crystal	space group	system	method	remark	result
fcc Al Σ5(210)[001] symmetric tilt grain boundary with substitutional Hg	-	one Hg atom per 0.18 nm² of boundary, pulled along its normal at 0 K with the lateral lattice held, 32-site bicrystal 4.0 Å across at its narrowest with boundaries 15 Å apart, strain counted from the clean bicrystal's length, tension positive	RPBE	-	stress along the loading direction at 0% strain -2.7 GPa; stress along the loading direction at 3% strain 0.2 GPa; stress along the loading direction at 6% strain 2.4 GPa; stress along the loading direction at 9% strain 4.1 GPa; stress along the loading direction at 12% strain 5.2 GPa; stress along the loading direction at 12.75% strain 5.2 GPa
gaseous AlH2(hfac)	-	hfac: hexafluoroacetylacetonate	ωB97X-D3(BJ)	-	permanent electric dipole moment (μ) 2.13 D
bare W(110) slab	-	(cyclopentadienyl)trimethoxohafnium adsorbed on a full inhibitor layer of (dimethylamino)trimethylsilane (bound by SiMe3(NMe2) → SiC5H14N* + ½ H2; 2.0 per nm²), less one molecule per cell,, 1.48 nm² cell	rev-vdW-DF2//r2SCAN+rVV10	not checked against measurements	E_ads of the molecule (negative = bound) -2.71 eV
initially clean Cu(111) after adsorption of 6.1 F atoms per nm²	-	removal of one surface atom as CuF(g), 0.66 nm² cell	r2SCAN+rVV10	not checked against measurements; an upper bound	lowest removal energy found among the sites, with any ligands supplied by the surface 4.51 eV
gaseous SiEt(NMe2)	-	name: (dimethylamido)(ethyl)silicon	ωB97M-V//ωB97X-D3(BJ)	more diffuse functions might bind the anion more; the ion is at best metastable	proportion of Si 3p character in the extra electron's orbital in the optimised anion structure 81 %; proportion of N 2p character in the extra electron's orbital in the optimised anion structure 6 %; proportion of the added electron's orbital lying outside the occupied shells of the free atoms at the optimized anion geometry 7 %; root-mean-square (RMS) radius of the orbital occupied by the extra electron in the geometry-optimized anion 2.5 angstrom
Ta3Be2	No. 127	r2SCAN structure	r2SCAN + Boltzmann transport with a constant relaxation time	this method missed its lab check on Hall coefficients for a constant mean free path	ordinary RH (B ∥ a, B → 0, 295 K) 0.395 ×10⁻¹⁰ m³/C; normal Hall coefficient at 295 K in a weak magnetic field parallel to c (negative for n-type conduction) 1.90 ×10⁻¹⁰ m³/C; orientation-averaged normal Hall coefficient at 295 K (low field, negative for n-type conduction) 0.896 ×10⁻¹⁰ m³/C
180° domain boundary on (10-10) in wurtzite Ga0.870B0.130N	-	the zigzag inversion boundary IDB*, one random arrangement of 216 sites	r2SCAN+rVV10	-	mean bond length dav of Ga away from the domain wall 1.938 angstrom; mean bond length dav of B away from the domain wall 1.642 angstrom; mean bond length of Ga at the wall 1.934 angstrom; mean bond length of B at the wall 1.623 angstrom
(101) face of alpha-cristobalite SiO2 carrying 4.9 hydroxyls per square nanometre as single silanols	-	C atom (in C2H5Cl3Ta; bonded to 2 H, C and Ta) of the adsorbed product of the step O-TaCl4* + BEt3 → O-TaEtCl3* + BEt2Cl (earlier: TaCl5 binds at O-H and loses Cl as HCl), coverage 0.61 per nm²	PBEsol ΔSCF on r2SCAN+rVV10 geometries	not checked against measurements; the product may have lower forms	core-level C 1s binding-energy shift (relative to C bonded to 3 H and C in gaseous BEt3) -0.61 eV
In single atom + 2 V_S (adjacent, both top layer) in free-standing 1H-MoS2 monolayer	-	where it lands from above, in a periodic sheet of 79 atoms	r2SCAN+rVV10	-	highest occupied level relative to vacuum on the atom side -5.27 eV; lowest unoccupied eigenvalue aligned to the electrostatic vacuum potential on the atom's side -4.80 eV
wurtzite-structure Al0.75Sc0.25N with 8.33% of its cation sites occupied by La	-	(0001) film at +1% biaxial strain, one quasi-random Al32Sc12La4N48 cell, uniform polarization reversal through the layered hexagonal structure	LDA	not checked against measurements	switching barrier Eb 240.3 meV per formula unit; ΔE(reversed − initial), same dopant site occupancy 23.9 meV per formula unit; half the switched polarization along c 103.8 μC/cm²
cubic aluminium phosphide	-	substitutional Be impurity at the Al site	r2SCAN with HSE06 band edges	this method missed its lab check	highest stable charge q 0.00 e; lowest stable defect charge state -1 e
Br substituting for one Si atom in the outermost atomic layer of Si-terminated IrSi(011)	-	axes b < a < c, Br relaxes off the site	r2SCAN+rVV10 on rescaled rev-vdW-DF2 geometries	the same calculation in rev-vdW-DF2 missed its lab check on pure metals; reference state: a whole plane shifted sideways, so it may depend on the slab's size	E_seg (vs. equivalent site 4.5 Å deep, negative when this site is preferred) -3.23 eV
a-SiOC (9 at.% C, H-free, Si42C10O64 supercell)	-	one CO2 molecule, at one cell's bottleneck, in a ring of 6 Si, 2 C and 4 O atoms, centred 1.61 Å from the nearest atom of the undisturbed glass, closest contact O to O 2.32 Å	rev-vdW-DF2 on r2SCAN+rVV10 geometries	not checked against measurements; the glass is a bond-switching model; for the intact gas, which may also react with the glass	ETS − E_gas for permeation (TS: highest point of the easiest path through the glass, gas: free-gas reference state) 3.09 eV; migration barrier from the lowest-energy site to the highest saddle point on the most favorable path through the glass 3.58 eV
amorphous Si3N4 with 4.3×10¹⁴ cm⁻² NH2 and 4.3×10¹⁴ cm⁻² NH	-	MoO2Cl2 adsorbed on a full inhibitor layer of phenol (bound by phenol → C6H5O* + H*; 1.7 per nm²), less one molecule per cell,, 1.16 nm² cell	transition-state theory on optB88-vdW//r2SCAN+rVV10	not checked against measurements; one patch of a glass that a learned potential made; the slab has a lower form; with estimated vibrations	Arrhenius activation energy for molecular desorption (400 °C) 1.42 eV; log10 of the molecular desorption rate constant in s⁻¹ at 250 °C 5.0; log10 of the molecular desorption rate constant in s⁻¹ at 400 °C 8.0; log10 of the molecular desorption rate constant in s⁻¹ at 550 °C 9.9
3C-SiC (F-43m) with P on 1.56% of the Si sites (7.6×10²⁰ cm⁻³)	-	periodic array of neutral dopants, at the undoped r2SCAN lattice, no spin-orbit coupling	r2SCAN	not checked against measurements	EF − E_CBM of the pure host at equal electron concentration with a homogeneous compensating background charge 0.422 eV
isolated slab with 8 metal-atom layers built from bulk P21/c Hf0.5Zr0.5O2 in the (110) orientation	-	Hf and Zr in alternate planes, with 1 × (O replaced by 2 F) on each face per 38 Å² cell	LDA on r2SCAN+rVV10 geometries	not checked against measurements	surface energy γ (mean of both faces, relative to the crystal and free HF and H2O at 0 K) 0.5 J/m^2; E_rel w.r.t. bulk monoclinic P21/c, HF(g) and H2O(g) at 0 K 141.7 meV per cation; bulk energy of the parent phase with respect to monoclinic P21/c bulk 0.3 meV per cation; E(products) − E(reactants) per O replaced by 2 F when the clean slab reacts with HF and liberates H2O -2.777 eV; unsigned vacuum potential jump ΔV_vac between opposite faces 0.04 eV
tin impurity at the (11-21)[1-100] symmetric tilt boundary in hexagonal close-packed ruthenium	-	substituting for Ru 3.2 Å from the boundary plane, one solute atom per 0.84 nm²	r2SCAN	this method missed its lab check	energy of the segregated solute minus that of the solute on a substitutional site in bulk Ru -0.04 eV
CoH on Co/Si-terminated CoSi(100)	-	-	optB88-vdW//rev-vdW-DF2	the same calculation in rev-vdW-DF2 missed its lab check	ΔE_form with Co(s) and H2(g) as reference states 0.47 eV
first intermediate in the aqueous cleavage of the Ge-O bond of GeF3-OSiH3 (a cluster model of SiGe's oxide) by HF with H3O⁺	-	3 further explicit waters, etchant at 1 mol/L, its parts already together, associative path; at this point: adduct	ωB97M-V/SMD//B3LYP-D4	-	Ge-O Wiberg bond order (bond to the leaving group) 0.69; partial charge on the central Ge from IAO population analysis 1.93 e; leaving O atom charge (IAO) -0.95 e
bixbyite In2O3	Ia-3	Na on In's site, charge -1, spin 1/2, on the In site with 6 O at a mean 2.18 Å, about C1 symmetry, nucleus: O with 3 In at 2.16 to 2.40 Å and 1 Na at 2.48 Å, with the most spin	DD-PBE0 on HSE06 geometries	this charge is never the stable one	isotropic ¹⁷O hyperfine constant A_iso -38.5 MHz; uniaxial hyperfine constant b of the oxygen-17 nucleus (A∥ = a + 2b) -122 MHz; ¹⁷O NQCC -14.0 MHz; Voronoi atomic spin population ρ 0.824 electrons
SiH3N(CH3)2* on Si-terminated tetragonal MoSi2(112) with O* preadsorbed at 12.1 nm⁻²	-	1.24 nm² cell	optB88-vdW//rev-vdW-DF2	the same calculation in rev-vdW-DF2 missed its lab check on clean surfaces; the surface itself rearranges; the layer has a lower arrangement that the search missed; may include a further rebuilding of the surface	energy of adsorption (negative = exothermic) -1.60 eV; change in adsorption energy relative to the clean surface (positive = weaker binding) -0.30 eV
the reaction PhEt* → cyclo[C(CHCH3)CHCHCHCHCH]* + H* on Mo(110)	-	PhEt: ethylbenzene	harmonic transition-state theory on RPBE//rev-vdW-DF2	-	log₁₀ of the forward rate constant kf (s⁻¹) at 200 °C 9.7; log₁₀ of the forward rate constant kf (s⁻¹) at 300 °C 10.3; log₁₀ of the forward rate constant kf (s⁻¹) at 400 °C 10.6; log10 of the reverse reaction rate per site in s⁻¹ at unit coverages and 300 °C 7.3; log10 of the reaction probability per gas-surface collision at 300 °C -0.7
rutile stannic oxide	No. 136	substitutional Nb impurity at the Sn site, charge +1, no free-carrier scattering, averaged over directions	HSE06 (partly with r2SCAN force constants) + T-matrix and Boltzmann transport	the same calculation in r2SCAN missed its lab check on dopants that give free carriers; the defect's scattering is probably a little low; the change in the bonds probably reaches beyond the atoms calculated	κL at 300 K with 1 × 10¹⁷ defects/cm³ 47.7 W/mK; phonon heat conductivity for 1 × 10¹⁸ defects per cubic centimetre at 300 K 47.6 W/mK; κph (T = 300 K, n_def = 1 × 10¹⁹ cm⁻³) 46.8 W/mK; lattice contribution to the thermal conductivity at 300 K with 1 × 10²⁰ defects per cm³ 41.4 W/mK; lattice thermal conductivity κL (300 K, 1e21 defects/cm³) 25.6 W/mK
rutile-type TiO2 with 1 substitutional Al on the Ti sublattice and 1 interstitial H per 8-formula-unit cell	-	lowest arrangement found, (110) film clamped to the lattice of SnO2, space group P1	r2SCAN+rVV10	not checked against measurements	effective coordination number of Ti 4.6; maximum deviation of titanium from its ideal crystallographic position 0.38 angstrom; maximum deviation of oxygen from its ideal crystallographic position 0.34 angstrom; average H bond length 0.984 angstrom; shortest H bond length 0.984 angstrom; effective coordination number of H 1